Simulation summary

| Crystal | Space group | Method | Result |
|---|---|---|---|
| Mn₃Pd₅Sn₂(101̄1) surface | R3̄m | r2SCAN | surface energy 1.4 J/m² |
| Y₂Fe₂Co₁₅ | R3̄m | r2SCAN | largest atomic moment 2.92 μB; magnetisation 1.47 T; size of the spin polarisation at Fermi level 54 %; lead of parallel spins over the best other order 137 meV per magnetic atom |
| Ba₂AgScO₄ | P4/mmm | HSE06 | calculated least direct gap 3.31 eV; calculated band gap with spin-orbit coupling 3.10 eV |
| LaGaTe₂(010) surface | Pmc2₁ | r2SCAN+rVV10 | work function 4.5 eV |
| LiZr₅Te₁₀(011̄) surface | P1̄ | r2SCAN+rVV10 | surface energy 0.2 J/m² |
| TaVW | P4/nmm | r2SCAN | density 14.62 g/cm³; energy above competing phases 126 meV/atom; cohesive energy 6.89 eV/atom; states at Fermi level 0.99 per eV per atom |
| Pr₉In₃N₂ | P3̄m1 | r2SCAN | density 6.89 g/cm³; energy above competing phases 33 meV/atom; states at Fermi level 0.48 per eV per atom |
| Ag₂CuSbS₄ | I4̄ | HSE06 | calculated band gap 1.1 eV |
| V₁₅MoC₈ | Cm | r2SCAN | calculated band gap 0.0 eV |
| kesterite Ag₂ZnSnS₄ | - | HSE06 | calculated band gap 1.7 eV |
| CaTeO₄ | Pbcn | HSE06 | calculated band gap 4.4 eV |
| YMgO | Cmce | r2SCAN | elongation of the equilibrium shape 1.02; flatness of the equilibrium shape 1.158; mean surface energy of the equilibrium shape 0.84 J/m²; formation energy of a 5 nm particle -1.981 eV per atom |